DFT results

Calculations on a neutral nickel-site vacancy (V_Ni) (site 2 of 5) in Mn3Co2Ni7 (No. 10) (24-atom host supercell) with DFT-PBEsol yield a near-Fermi-level density of states (DOS, window half-width ≈ 0.4 eV) of 1.377 states/eV per atom, a spin polarization around the Fermi energy of 15.30 %, a total magnetic moment per cell of 26.58 Bohr magnetons and a max. atomic spin moment m_s of 2.807 Bohr magnetons.
With B3LYP, we obtain for HfC (No. 186) a calculated widest gap in the density of states around E_F of 2.046 eV and a calculated HOMO-LUMO energy gap ΔE_HL of 2.046 eV.
Experimentally, HfO2 (phase not stated) has a band gap of 6.0 eV (gate dielectric). Calculations on the (0 0 1) face of HfO2 (No. 61) (thickness t = 15.2 Å) with PBE0@PBE yield a calculated band gap E_g of 6.29 eV.
With GLLB-SC, we obtain for the (0 1 0) face of SnSi5 (No. 44) (d_slab = 5.9 Å, hydrogen termination) a calculated band gap E_g of 1.86 eV.